Computed values

* amorphous SiO2 with 4.1 OH/nm², band of the rock of CH3 bonded to N (mixed with the rock of CH3 bonded to C; the higher in wavenumber of 2 such; 2 modes per cell) at the reacting site after the step O-H* + O-Hf(NEtMe)3* → (O)2Hf(NEtMe)2* + HNEtMe (earlier: Hf(NEtMe)4 binds at O-H and loses NEtMe as HNEtMe), 1.5 nm² surface cell: rev-vdW-DF2 (remark: not checked against measurements; one small patch, and a learned potential made the glass; the product may have lower forms) infrared intensity I_⊥ (per cell, field perpendicular to the surface plane) 26 km/mol
* 4H-SiC [P63mc], interstitial Ir, net spin 1 μB at charge 0 and 0 μB at charge -1: HSE06 hybrid DFT (remark: from an extrapolated curve; such barriers missed their lab check, and real ones can be far lower) E_b,p (classical, CC diagram, q = -1 before capture) 1.95 eV
* Si (silicon) [Fd-3m], Fe_Si at the 90° Shockley partial, Burgers vector 1/6⟨112⟩, line along ⟨110⟩, glide plane (111), core structure: glide set, with the double-period reconstruction, one defect per 15.4 Å of line: r2SCAN meta-GGA (remark: this method missed its lab check) defect–dislocation binding energy at E_F = E_V + 0.07 eV, positive for attraction 0.97 eV, defect–dislocation binding energy at E_F = E_V + 0.59 eV, positive for attraction 0.95 eV
* gas-phase reaction ZnH(iPr) → ZnH + iPr: CCSD(T)//PBE0-D3(BJ) (remark: the same calculation in ωB97M-V missed its lab check) DH_298 (bond dissociation enthalpy) 281.1 kJ/mol
* tetragonal (P42/nmc) Hf0.5Zr0.5O2 with Sr on 3.12% of the cation sites and compensating vacancies on 1.56% of the O sites, clamped to the polar phase's (111) plane at -2% biaxial strain, in its own lowest orientation, one quasi-random Zr16Hf15SrO63 cell: r2SCAN meta-GGA (remark: the same calculation in r2SCAN+rVV10 missed its lab check; the tetragonal cell is distorted, and is tetragonal only on average) direction-averaged clamped-strain static permittivity 30.1, clamped static out-of-plane κ for a fourfold axis about 55° to the film normal 31.0, lowest principal static dielectric constant at constant strain 24.2, second-largest principal static permittivity at constant strain 31.0, maximum principal value of the clamped static dielectric tensor (constant strain) 35.2
* amorphous In-Ga-Zn oxide (In:Ga:Zn = 1:1:2), O atom (bonded to 1 In, 1 Ga and 1 Zn; 2.66 Å from the defect) at interstitial H (charge -1; as H on metal; nearest metals Zn at 1.7 Å, Zn at 1.7 Å, Ga at 2.5 Å, Zn at 3.0 Å and Ga at 3.2 Å): HSE06 on r²SCAN geometries (remark: such values missed their lab check; a learned potential made the glass; usually not the lowest form at this charge) ¹⁷O QCC (C_Q) 5.50 MHz
* adsorbed titanium cluster of 3 atoms on single-layer WS2, adsorbed without reacting with the surface: rev-vdW-DF2 (remark: the same calculation in r2SCAN+rVV10 missed its lab check; rests on an intact structure that is metastable against reacting with the surface) energy of the heaped or upright form less the flat-lying form 2.95 eV
* bare AlN(10-10), surface Al atom (bonded to 3 N, and to O of the adsorbate; 0.1 Å above the adsorbate-free surface's top heavy atom) beside intact adsorbed acetylacetone (enol), coverage 1.08 per nm²: r²SCAN ΔSCF on r²SCAN+rVV10 geometries (remark: its lab check passed, but had no case like this; its calibration, in a metal, may not carry over; at best metastable, as a reacted form is lower) binding energy E_b of the aluminum 2p3/2 level with respect to the vacuum level of the surface without adsorbates (calibrated to one measured line) 78.44 eV
* unsupported (-111) nanosheet comprising 6 cationic layers of m-HfO2 (P21/c), adsorbate-free, 2 Nd substituted for Hf and 1 O removed per 44 Å² cell, Nd at the film center: LDA on r²SCAN+rVV10 geometries (remark: not checked against measurements) solution energy (taking up hexagonal Nd2O3 and giving off monoclinic HfO2) 0.841 eV per Nd, vacuum-level step change abs(ΔE_vac(doped) − ΔE_vac(undoped)) 0.39 eV
* InGaZnO4 in a low-density amorphous state at 4.75 g/cm³, interstitial H (charge 0; as H on metal; nearest metals Zn at 1.8 Å, Zn at 1.8 Å, In at 2.7 Å, Ga at 2.9 Å and In at 3.1 Å): LAK on r²SCAN geometries (remark: not checked against measurements; a learned potential made the glass; the structure isn't a minimum in HSE06; this form is never the stable one in HSE06) In, Ga and H hyperfine-induced ESR width (SD of the full spectrum about its centre) 15.4 mT, standard deviation σ of the entire In, Ga and H hyperfine pattern in ESR after removing the nucleus with the largest contribution 8.4 mT, participation ratio (PR) of the spin density as a fraction of a roughly 170-atom cell 0.049
* gaseous In(tBu)2, name: bis(tert-butyl)indium: binary-encounter-Bethe (BEB) theory on Hartree-Fock orbitals with an ωB97M-V threshold (remark: not checked against measurements) peak total electron-impact ionisation cross-section 26.1 Å², electron energy at which the ionization cross section peaks 73 eV
* an isolated pair of neutral Rb and Tc atoms, lowest electronic state found, the interaction energy over the bare nuclei's repulsion: scalar-relativistic r²SCAN (remark: not checked against measurements; the basis may hold a barely bound electron too tightly) screening function of the repulsive pair potential at 0.35 Å 0.100